First-principles data

Crystal  Theory  Remark  Result
trigonal IrGe4(0001) deposited on monoclinic V2O5(001)  r2SCAN+rVV10  this method failed a lab check: work of separation  interfacial work of separation 1.13 J/m²
cubic GaAs(110)/cubic antiperovskite Ca3PN(110) heterostructure  r2SCAN+rVV10 with HSE06 band edges  -  valence band discontinuity ΔEv (positive if higher in GaAs) -0.59 eV; conduction band discontinuity ΔEc (positive if higher in GaAs) -0.90 eV
Pnma Ir2Si(001) on Pnma Sr2Ge(001)  r2SCAN+rVV10  -  shortest film–substrate distance 2.48 angstrom; interfacial dipole 2.77 eV
cubic SiC2N4(110)/trigonal La2O2S(01-11) heterostructure  r2SCAN+rVV10 with HSE06 band edges  -  valence band discontinuity ΔEv (positive if higher in SiC2N4) -1.03 eV; conduction band discontinuity ΔEc (positive if higher in SiC2N4) 0.45 eV
cubic Ir(100) deposited on cubic CrN(100)  r2SCAN+rVV10  -  shortest film–substrate distance 2.17 angstrom; interfacial dipole 2.25 eV
trigonal PtSe2(0001)/cubic Xe(111) stack  r2SCAN+rVV10 with HSE06 band edges  this method failed a lab check: a barrier's change between two metals on one substrate  n-type barrier height 3.83 eV; p-type barrier height 3.14 eV
Tl(0001) on C(111) (diamond structure)  r2SCAN+rVV10  -  interfacial distance 2.85 angstrom
cubic GaN(110)/cubic PbSe(110) heterostructure  r2SCAN+rVV10 with HSE06 band edges  -  valence band discontinuity ΔEv (positive if higher in GaN) -1.30 eV